Simulation summary

Calculations on a surface O atom (bonded to Ga and 2 Zn; 2.6 Å below the adsorbate-free surface's top heavy atom) beside intact adsorbed Ru(EtCp)2 on bare amorphous InGaZnO4 (coverage 0.86 per nm²) with r²SCAN+rVV10 (remark: one small patch, and a learned potential made the glass; a bond of the surface opens) yield a bonded O–Ga distance of 1.81 Å, a d_min(O–Zn) of 1.96 Å and a maximum O–Zn bond length of 2.03 Å.